First-principles data

Cd2Mg5Te7 (R3m) was studied in DFT-PBEsol, where its electron effective mass equals 0.13 m_e.